Computed values

1. LaCoAl4 in Cmcm: r²SCAN density of electronic states g(E) within roughly 0.4 eV on either side of the Fermi level 0.411 states/eV per atom
2. Hf3Ta2WN6 in P3m1, uniaxial [11-20] strain of +3%: optB88-vdW density of electronic states g(E) within roughly 0.4 eV on either side of the Fermi level 0.337 states/eV per atom
3. Sc4CSeS2 in Fmmm: HSE density of electronic states g(E) within roughly 0.4 eV on either side of the Fermi level 0.301 states/eV per atom
4. W3Si5C8 in P3m1: SCAN density of electronic states g(E) within roughly 0.4 eV on either side of the Fermi level 0.299 states/eV per atom
5. CrPt9Ag2 in P4/mmm, spins alternating (100) planes: r²SCAN density of electronic states g(E) within roughly 0.4 eV on either side of the Fermi level 0.942 states/eV per atom, maximum site-projected spin moment 3.138 μ_B, energy referenced to the state obtained from a ferromagnetic (FM) initial guess 20.79 meV per Cr atom
6. Si4CSn2Ge in P1, Cm ordered phase, 67% dissimilar pairs: r²SCAN density of electronic states g(E) within roughly 0.4 eV on either side of the Fermi level 0.167 states/eV per atom, total energy with respect to the Cm configuration with 100% unlike-atom pairs -0.945 meV atom⁻¹
7. W9Nb2 in C2/m: GGA-PBEsol density of electronic states g(E) within roughly 0.4 eV on either side of the Fermi level 0.417 states/eV per atom
8. TaNb3S5Te3 in P3m1: SCAN+rVV10 density of electronic states g(E) within roughly 0.4 eV on either side of the Fermi level 0.687 states/eV per atom
9. ScTaPd6 in Amm2: optPBE-vdW density of electronic states g(E) within roughly 0.4 eV on either side of the Fermi level 0.561 states/eV per atom
10. Zn2In3MnS8 in R-3m: r²SCAN density of electronic states g(E) within roughly 0.4 eV on either side of the Fermi level 0.143 states/eV per atom, spin polarization P close to the Fermi level 99.31 %, maximum site-projected spin moment 3.976 μ_B
11. Rh4AuMg3 in I4_1/amd, at a pressure of 7.5 GPa: r²SCAN density of electronic states g(E) within roughly 0.4 eV on either side of the Fermi level 0.761 states/eV per atom
12. SrRh2Si2 in I4/mmm: AM05 density of electronic states g(E) within roughly 0.4 eV on either side of the Fermi level 0.355 states/eV per atom
13. Sn4Ta4TeSe3 in I4mm, under biaxial strain of -1% in the (001) plane: r2SCAN+SOC density of electronic states g(E) within roughly 0.4 eV on either side of the Fermi level 0.431 states/eV per atom
14. La2Pt8NiPd in P6/mmm, under biaxial strain of -2% in the (10-10) plane: GGA-PBEsol density of electronic states g(E) within roughly 0.4 eV on either side of the Fermi level 0.702 states/eV per atom, strain energy per atom 15.04 meV atom⁻¹, mean in-plane stress (negative in compression) -6.961 GPa
15. Zr6GeSb2 in P-62c: r²SCAN density of electronic states g(E) within roughly 0.4 eV on either side of the Fermi level 0.536 states/eV per atom
16. Ga2SnGeSb2Te8 in Pm: r2SCAN+rVV10 density of electronic states g(E) within roughly 0.4 eV on either side of the Fermi level 0.258 states/eV per atom
17. YbFe2Ge2 in I4/mmm, no spin: LDA density of electronic states g(E) within roughly 0.4 eV on either side of the Fermi level 3.098 states/eV per atom
18. Ta2WMoSe8 in P-6m2, uniaxial [11-20] strain of +1.6%: rev-vdW-DF2 density of electronic states g(E) within roughly 0.4 eV on either side of the Fermi level 0.383 states/eV per atom, strain energy per atom 2.395 meV atom⁻¹, applied uniaxial stress (σ > 0 for tension) 2.292 GPa
19. LaCe2Sn3Bi6 in C2/m, uniaxial [010] strain of +1%: r²SCAN density of electronic states g(E) within roughly 0.4 eV on either side of the Fermi level 1.360 states/eV per atom, strain energy per atom 0.420 meV atom⁻¹, applied uniaxial stress (σ > 0 for tension) 0.454 GPa
20. ZrNb6C2N5 in Imm2: r2SCAN+SOC density of electronic states g(E) within roughly 0.4 eV on either side of the Fermi level 0.410 states/eV per atom
21. paramelaconite (Cu4O3), under biaxial strain of -1.6% in the (110) plane: r²SCAN (remark: doubtful: the average over energy may be far from the value at the Fermi level itself, and can even change the other way) density of electronic states g(E) within roughly 0.4 eV on either side of the Fermi level 0.173 states/eV per atom, spin polarization P close to the Fermi level -6.10 %
22. Fe5Ni6Si in C2/m: r²SCAN density of electronic states g(E) within roughly 0.4 eV on either side of the Fermi level 0.592 states/eV per atom, spin polarization P close to the Fermi level -48.45 %, maximum site-projected spin moment 2.997 μ_B
23. Ta2Co3NiSi6 in R3m, at a pressure of 6 GPa: vdW-DF-C09 density of electronic states g(E) within roughly 0.4 eV on either side of the Fermi level 0.346 states/eV per atom
24. Ni4B3 in Pnma, at 6 GPa: GGA-PBEsol density of electronic states g(E) within roughly 0.4 eV on either side of the Fermi level 0.335 states/eV per atom